Computed values

formula & case & method & remark & Al 2p3/2 final-state shift vs. the substrate line [eV] \\
\hline
AlN(0001) with a 3:4 ratio of adsorbed F to top-layer Al & surface Al atom (bonded to F and 3 N; 1.7 Å below the adsorbate-free surface's top heavy atom; one of 2 alike) beside intact adsorbed HfCl4, coverage 1.00 per nm² & r2SCAN ΔSCF on r2SCAN+rVV10 geometries & its lab check passed, but had no case like this; the slab has an unscreened polarization field; a bond of the surface opens & 0.39 \\